## bare Rh(111) slab, surface Rh atom (bonded to 9 Rh, and to C of the adsorbate; 0.1 Å above the adsorbate-free surface's top heavy atom; one of 3 alike) beside reacted Co(CO)3(NO) (split into C2CoNO3 (on Rh) and CO (on Rh)), coverage = 1.01/nm2
r2SCAN+rVV10 results
remark: other products may be lower
lower end of the Rh–Rh bond-length range: 2.64 angstrom
longest Rh-Rh bond distance: 2.74 angstrom
Rh–C bond length to the adsorbate: 2.06 angstrom